Simulation summary

amorphous form of InGaZnO$_{4}$, O atom (bonded to 1 In, 1 Ga and 2 Zn at 1.91 to 2.19 Å), pristine structure from quench run 3 / r²SCAN (remark: such values missed their lab check; a learned potential made the glass) / oxygen-17 quadrupolar coupling C_Q 2.57 MHz / η$_{Q}$ 0.35